Fe3Al2Si3 (P-1) by r2SCAN -> enthalpy of formation -0.30 eV/atom
KAgCO3 (Pcca) by revTPSS (remark: doubtful: it includes the strain energy of another functional's geometry) -> enthalpy of formation -1.26 eV/atom
CsRbLiCdF₆ (F4̄3m) by LDA -> enthalpy of formation -2.56 eV/atom
ZrAuGa (P63mc) by PET-OMat-S (machine-learned potential) -> enthalpy of formation -0.62 eV/atom
TiMoReS₆ (titanium molybdenum rhenium sulfide) (Cm) by HSE06+D3(BJ) (remark: doubtful: it includes the strain energy of another functional's geometry) -> enthalpy of formation -1.09 eV/atom
TiMo₂S₅Se (Cm) by r2SCAN+D3(BJ) -> enthalpy of formation -1.09 eV/atom
GeSc₂Te₄ (I4̄m2) by SCAN (remark: doubtful: it includes the strain energy of another functional's geometry) -> enthalpy of formation -0.89 eV/atom
SrCoTeO₅ (C2/c) by HSE06 -> enthalpy of formation -1.77 eV/atom
LaRhCoAs₂ (lanthanum rhodium cobalt arsenide) (P4/nmm) by r2SCAN -> enthalpy of formation -0.94 eV/atom
barium nitride hydride (Ba₂NH) (P3̄m1) by HSE06 -> enthalpy of formation -0.56 eV/atom
Al₄B₄N₇P (Pm) by revTPSS (remark: doubtful: it includes the strain energy of another functional's geometry) -> enthalpy of formation -0.72 eV/atom
Cu₆Zn₅Ge (copper zinc germanide) (P2/m) by PBEsol -> enthalpy of formation -0.07 eV/atom